At the PBE0 level, a neutral O vacancy (next to 1 Ga) in ScInGa2O6 (Cm) (30-atom cell) shows a computed widest gap near the Fermi level of 2.670 eV and a computed gap between filled and empty levels of 2.670 eV.
At the DFT-r2SCAN level, AlB6N7 (C2) shows a computed widest gap near the Fermi level of 4.529 eV and a computed gap between filled and empty levels of 4.529 eV.
At the r2SCAN+D3(BJ)-ATM level, a F atom occupying an O lattice site in NbO (Pm-3m) (sublattice concentration 1/12) shows a substitution energy of 1.80 eV.
At the DFT-PBEsol level, a (11-20) slab of In5N3As2 (R-3m) (slab thickness = 6.9 Å) shows a surface energy of 0.64 J/m2.